Simulation summary

corundum (Al₂O₃), Cl_{O}-N_{O} pair
functional: PBE0
remark: Cl_O–N_O(+4) may not be converged; the host may rearrange around Cl_O–N_O(+4)
binding energy of the complex (> 0 is attractive) for (Cl_{O}–N_{O})•••• formed from Cl_{O}• + N_{O}•••: -0.47 eV

2H-AlN, Ge_{Al}-V_{N} pair
functional: HSE06
remark: Ge_Al–v_N(-4) may not be converged
binding energy of the complex (> 0 is attractive) for EF at the CBM: 3.46 eV

4H-SiC (P63mc), vacancy of Si next to a vacancy of Si
functional: HSE06
remark: v_Si–v_Si(-1) can rearrange into a lower defect; the host may rearrange around v_Si–v_Si(-1); v_Si can rearrange into a lower defect
binding energy of the complex (> 0 is attractive) for (V_{Si}–V_{Si})′ formed from V_{Si}′ + V_{Si}×: 0.14 eV

m-HfO₂, S_{O}-Nᵢ pair
functional: HSE06
remark: S_O–N_i(0) can rearrange into a lower defect; S_O–N_i can rearrange into a lower defect; N_i can rearrange into a lower defect; a level of S_O–N_i may be missing
binding energy of the complex (> 0 is attractive) for neutral pair from neutral constituents: 0.36 eV

Si-I, As_{Si}-Se_{Si} pair
functional: HSE06
binding energy of the complex (> 0 is attractive) for (As_{Si}–Se_{Si})• formed from As_{Si}• + Se_{Si}×: 0.77 eV
binding energy of the complex (> 0 is attractive) for (As_{Si}–Se_{Si})× formed from As_{Si}• + Se_{Si}× + e⁻: 0.92 eV

ordered Hf₀.₅Zr₀.₅O₂ (Pc, No. 7), La_{Hf}-Ti_{Hf} pair, an ordered alloy
functional: HSE06
remark: the host may rearrange around La_Hf–Ti_Hf(+2); the host may rearrange around La_Hf(+1)
binding energy of the complex (> 0 is attractive) for (La_{Hf}–Ti_{Hf})•• formed from La_{Hf}• + Ti_{Hf}•: 0.31 eV

hexagonal La₂O₃ (P3̄m1, No. 164), Si_{La}-Zr_{La} pair
functional: HSE06
remark: the host may rearrange around Si_La–Zr_La(0)
binding energy of the complex (> 0 is attractive) for (Si_{La}–Zr_{La})× formed from Si_{La}′ + Zr_{La}•: 0.70 eV

monoclinic ZrO₂ (P2₁/c, No. 14), V_{O}-V_{Zr} pair
functional: HSE06
remark: v_Zr can rearrange into a lower defect
binding energy of the complex (> 0 is attractive) for (V_{O}–V_{Zr})′′ formed from V_{O}•• + V_{Zr}′′′′: 3.06 eV
binding energy of the complex (> 0 is attractive) for (V_{O}–V_{Zr})′′′ formed from V_{O}• + V_{Zr}′′′′: 1.76 eV

rhombohedral LaAlO₃ (R3̄c, No. 167), F_{O}-F_{O} pair
functional: r2SCAN
binding energy of the complex (> 0 is attractive) for (F_{O}–F_{O})•• formed from F_{O}• + F_{O}•: -0.20 eV

wurtzite BeO (P6₃mc, No. 186), B_{Be}-V_{Be} pair
functional: HSE06
binding energy of the complex (> 0 is attractive) for EF at the VBM: -0.28 eV
binding energy of the complex (> 0 is attractive) for EF at midgap: 1.64 eV
binding energy of the complex (> 0 is attractive) for neutral pair from neutral constituents: 7.45 eV

zinc-blende GaP (F4̄3m, No. 216), Cd_{Ga}-Hᵢ pair
functional: r2SCAN
binding energy of the complex (> 0 is attractive) for (Cd_{Ga}–Hᵢ)× formed from Cd_{Ga}′ + Hᵢ•: 0.87 eV
binding energy of the complex (> 0 is attractive) for (Cd_{Ga}–Hᵢ)′′ formed from Cd_{Ga}′ + Hᵢ′: -0.40 eV

alpha-quartz SiO₂, B_{Si}-Naᵢ pair
functional: r2SCAN
binding energy of the complex (> 0 is attractive) for (B_{Si}–Naᵢ)• formed from B_{Si}× + Naᵢ•: 0.47 eV
binding energy of the complex (> 0 is attractive) for (B_{Si}–Naᵢ)× formed from B_{Si}′ + Naᵢ•: 1.38 eV